According to transition-state theory on optB88-vdW//r2SCAN+rVV10 (no better than guessing on published processes), the initial uptake of bis(ethylcyclopentadienyl)ruthenium after the inhibitor (dimethylamino)trimethylsilane (100 Pa; a layer with a one-molecule gap in each cell wherever it stays) on bare Ru(0001) vs. a-HfO2 (6.7 OH/nm²) (precursor partial pressure 10 Pa) (remark: r2SCAN+rVV10 missed its lab check on sticking probabilities; first steps on ideal surfaces, not a film's selectivity; one patch of a glass that a learned potential made; this approach missed its lab check on selectivity; uptake on HfO2 is rough; uptake on Ru(0001) may be too high) has an orders of magnitude by which uptake on Ru(0001) is faster than on HfO2 at 250 °C of 16.3.